PBEsol on HSE06 geometries run on rutile germanium dioxide (P42/mnm, #136), N substituting for O, charge +2, spin 1/2, about C1 symmetry (remark: this charge is never the stable one) finished: total net spin on germanium atoms = 0.01 electrons, total net spin on nitrogen atoms = 0.67 electrons, total net spin on oxygen atoms = 0.32 electrons